compound  space group  system  theory  remark  result  expt.
Ba2TaTiO6  Fm-3m  -  GGA-PBE  without LO-TO splitting  highest phonon wavenumber at q = 0 (without LO–TO splitting) 710 cm^-1  -
CoAg3Cu2  P4mm  under 1.5 GPa pressure  EAM (force field)  -  atomic volume 14.4 Å³/atom  -
TiNbSi2  Fm-3m  -  r2SCAN+rVV10  -  theoretical band gap 0.00 eV  -
antifluorite Rb2Te  Fm-3m  -  LAK  -  lowest optical-branch frequency at the BZ center (negative for an imaginary mode) 73.42 cm^-1  -
alpha-Sn  Fd-3m  at 6 GPa  GGA-PBEsol  -  electronic density of states at the Fermi level N(EF) 0.016 states/eV per atom  -
GeSe2  P-3m1  -  rev-vdW-DF2  -  enthalpy of formation -0.13 eV/atom  GeSe2 (phase not stated): formation enthalpy = -90 kJ/mol (298 K)
ordered Cd0.25Zn0.75O  Cm  P1 ordering, 46% unlike pairs  WC  -  atomic volume 12.8 Å³/atom  -
GaAlAs2  Cm  +1.5% uniaxial strain along [100], other dimensions held  HSE06@PBE  -  theoretical minimum direct band gap 1.681 eV  -
ordered YSc1.5AlIn0.5N4  Pmm2  -  GGA-PBE  -  atomic volume 11.9 Å³/atom  -
rock-salt PbTe  -  uniaxially strained by -1% along [001]  GW (G0W0 from PBE)  -  theoretical minimum direct band gap 1.141 eV  unstrained PbTe (rocksalt, Fm-3m): smallest direct gap = 0.32 eV (300 K)
V3C2  Pnma  -  r²SCAN  doubtful: it includes the strain energy of another functional's geometry  enthalpy of formation -0.59 eV/atom  -
InB7P5As3  Cm  -  vdW-DF-C09  -  atomic volume 14.2 Å³/atom  -
NiNbS4  P-6m2  +2.4% equibiaxial strain in (0001)  r2SCAN+rVV10  -  atomic volume 19.1 Å³/atom  -
Sr2AlTaO6  P4/mmm  +0.75% biaxial strain in the (110) plane  GGA-PBEsol  -  atomic volume 12.1 Å³/atom  -
Co3Ni3Cd2N2  Pmmm  +4.5% uniaxial strain along [100]  GGA-PBEsol  -  D(E) averaged from about 0.2 eV below to about 0.2 eV above EF 0.864 states/eV per atom; spin polarization near EF -45.43 %; largest local magnetic moment (spin contribution) 1.026 μ_B; energy relative to the unstrained structure 17.59 meV atom⁻¹; uniaxial stress (tension positive) 10.93 GPa  -
YCl3  -  2D slab  PW91  -  electron affinity 3.32 eV  -
O3-NaCoO2  R-3m  -  GW (G0W0 from PBE)  -  theoretical minimum direct band gap 1.960 eV  -
ordered CdS0.5Se0.5  P3m1  P3m1 ordering, 50% unlike pairs  Stillinger-Weber (force field)  -  atomic volume 26.2 Å³/atom  -
TaNbS5  Cm  -  GGA-PBE  -  enthalpy of formation -0.68 eV/atom  -
Ba2CeZrO6  P4/mmm  uniaxially strained by +1.2% along [110]  GGA-PBEsol  -  cell length a 6.124 Å; unit-cell edge length c 4.286 Å; density 6.220 g/cm3; avg. NN distance rNN 2.295 Å; minimum first-shell distance around Ba 3.036 Å; longest Ba bond length in the first coordination shell 3.062 Å  -
ordered Cd0.5Zn0.5S0.75Se0.25  P3m1  -  HSE06@PBE  -  theoretical band gap 1.65 eV  -
NaLaHfSnO6  I-4  +1.6% uniaxial strain along [110]  MS2  -  electron effective mass 0.59 m_0  -
ordered Mg0.5Cd0.5S0.25Se0.25Te0.5  Pmm2  +1% equibiaxial strain in (001)  GGA-PBEsol  -  hole effective mass (harmonic mean over directions) 0.295 m_0  -
Ga5AlAs6  P3m1  -  SevenNet-l3i5 (machine-learned potential)  -  atomic volume 23.8 Å³/atom  -
K4PtNiH4  P4/mmm  -  MACE-MPA-0+D3(BJ) (machine-learned potential)  -  atomic volume 19.6 Å³/atom  -
SiGe  P63mc  -  DFT-LDA  -  theoretical band gap 0.23 eV  Si0.5Ge0.5 (alloy, amorphous): optical gap = 1.43 eV (film, hydrogenated a-Si,Ge:H, about 50 at.% Ge, magnetron sputtered, Tauc plot)
PbGe4Se3Te2  R3m  -  GGA-PBEsol  -  hole effective mass (harmonic mean over directions) 0.128 m_0  -
cubic MoC  Fm-3m  at the lattice parameters of NbC  r²SCAN  without LO-TO splitting  highest phonon wavenumber at q = 0 (without LO–TO splitting) 227 cm^-1  -
ordered Sc0.25Al0.25Ga0.5N  Pm  -  PET-OMat-S+D3(BJ) (machine-learned potential)  -  atomic volume 11.9 Å³/atom  -
Bi3SbTe6  R3m  -  r2SCAN+rVV10  doubtful: it includes the strain energy of another functional's geometry  enthalpy of formation -0.23 eV/atom  -
ordered GeTe0.25S0.75Se  P3m1  at the lattice parameters of Pt4TeS3Se4  GGA-PBE  -  D(E) averaged from about 0.4 eV below to about 0.4 eV above EF 0.410 states/eV per atom  -
ordered BiSeI0.5Cl0.5  Pmn2_1  -  MACE-MPA-0+D3(BJ) (machine-learned potential)  doubtful: it relaxed to a cell whose proportions differ from the given one's by over 8%  enthalpy of formation -0.70 eV/atom  -